At the transition-state theory on r²SCAN+rVV10 (no better than guessing on published processes) level, the initial uptake of bis(ethylcyclopentadienyl)ruthenium after the inhibitor bis(dimethylamino)dimethylsilane (100 Pa; a layer with a one-molecule gap in each cell wherever it stays) on bare Ru(0001) compared with β-Si3N4(0001) terminated by 6.0 OH and 6.0 NH groups per nm² (under 10 Pa of precursor) (remark: this method missed its lab check on sticking probabilities; first steps on ideal surfaces, not a film's selectivity; the slab has a lower form; this approach missed its lab check on selectivity; uptake on Ru(0001) may be too high; uptake on hydroxylated Si3N4 is rough) shows a log₁₀(r(Ru(0001))/r(hydroxylated Si3N4)), T = 150 °C of 21.3, a log₁₀(r(Ru(0001))/r(hydroxylated Si3N4)), T = 250 °C of 17.0 and a log₁₀(r(Ru(0001))/r(hydroxylated Si3N4)), T = 350 °C of 14.1.